Computed values

Y8SnGe3Te4 (R-3m, No. 166) / r2SCAN+rVV10 / principal EFG component V_zz at the Ge site: -0.86 ×10²¹ V/m² / Ge quadrupolar asymmetry parameter η_Q: 0.68 / magnitude of the Ge quadrupole coupling constant: 4.10 MHz / highest zero-field quadrupole resonance frequency of the Ge nuclei: 0.657 MHz